Formula, Space group, System, Theory, Remark, Result
added Pd atom in a-W4N, -, "starting positions at the largest voids, after relaxation, mean over sites", PBEsol on r2SCAN geometries, "not checked against measurements; a learned potential made the glass; an estimate, as the glass settled further at some sites", solution energy (against bulk Pd) 0.63 eV
titanium disilicide (TiSi2), Cmcm, "substitutional Ge on the Si site (GeSi), energetically preferred site among the inequivalent ones", DFT-r2SCAN, not checked against measurements, solution energy (against bulk Ge and bulk Si) 0.32 eV
added Rh atom in a-GeSe2, -, "for q = 0, averaged over cells with only the lowest-energy site of each counted", r2SCAN+rVV10 on r2SCAN geometries, not checked against measurements; a learned potential made the glass; the guest binds to a flaw of the glass in some cells; an electronic state is unsure, solution energy (against bulk Rh) -0.73 eV; solution energy (against a free Rh atom) -6.52 eV
purple plague (AuAl2), Fm-3m, "substitutional Sc on the Al site (ScAl), rich limits from the elemental reference phases or the onset of spontaneous vacancy formation, neglecting secondary compound phases", optB86b-vdW on r2SCAN geometries, not checked against measurements, "solution energy (Au-rich, Sc from bulk Sc) -0.82 eV; solution energy (Al-rich, Sc from bulk Sc) -0.16 eV"
added Ru atom in a-MgAl2O4, -, "q = -1 e, Fermi level in mid-gap, arithmetic mean over the global-minimum sites of the cells", DFT-r2SCAN, not checked against measurements; a learned potential made the glass, solution energy (against bulk Ru) 5.85 eV; solution energy (against a free Ru atom) -0.42 eV
"Pt interstitial in hydrogenated amorphous silicon carbonitride (a-SiCN:H, 39 at.% H)", -, "q = +2 e, Fermi level in mid-gap, arithmetic mean over the global-minimum sites of the cells", PBEsol on r2SCAN geometries, not checked against measurements; the glass is a bond-switching model; the glass settled further in some cells, solution energy (against bulk Pt) 3.44 eV; solution energy (against a free Pt atom) -2.98 eV
pentatitanium trisilicide (Ti5Si3), P63/mcm, "substitutional Hf on the Ti site (HfTi), lowest-energy inequivalent site, rich limits bounded by the elemental phases or spontaneous vacancy formation, competing compounds not considered", RPBE on r2SCAN geometries, not checked against measurements, "solution energy (Ti-rich, Hf from bulk Hf) -0.07 eV; solution energy (Si-rich, Hf from bulk Hf) -1.27 eV"
ruthenium monosilicide (RuSi), Pm-3m, "interstitial Br (Br_i), most stable interstitial site, Br with 2 Si + 4 Ru neighbours, Si host atoms relaxed away from ideal sites, relative to gas-phase Br2", DFT-r2SCAN, "not checked against measurements; the small cell strains the interstitial, raising its energy", solution energy (without zero-point energy) 10.87 eV; solution energy (with zero-point energy) 10.90 eV
Nb4N3, I4/mmm, "substitutional Ge on the N site (GeN), energetically preferred site among the inequivalent ones", DFT-r2SCAN, not checked against measurements, solution energy (against bulk Ge and N2) 5.97 eV
borosilicate glass with a 4:15 molar ratio of boron to silicon (model composition Si30B8O72), -, "one H2O molecule, guest in the most stable position of one cell, its centre 2.08 Å from the nearest atom of the empty glass, nearest guest–host pair O–B at 1.71 Å", rev-vdW-DF2 on r2SCAN+rVV10 geometries, not checked against measurements; the glass is a bond-switching model, "solution energy (from the free gas, negative if bound) -0.48 eV"
niobium diboride (NbB2), P6/mmm, "Cl at a vacancy trap on the B sublattice, Cl coordinated by 1 B, vacancy formation energy included, Cl referenced to gas-phase Cl2 and removed B to elemental B", DFT-r2SCAN, "not checked against measurements; the real crystal is probably full of vacancies, unlike this ideal one", solution energy (without zero-point energy) 8.09 eV; solution energy (with zero-point energy) 8.13 eV
a-Ga2O3, -, "one triplet O2 molecule, min.-energy site, 1 cell, d(center–nearest atom) = 2.59 Å in pristine glass, min. contact d(O···O) = 2.58 Å", r2SCAN on r2SCAN+rVV10 geometries, not checked against measurements; a learned potential made the glass; the search can miss sites where the gas takes an electron or reacts, "solution energy (from the free gas, negative if bound) 0.27 eV"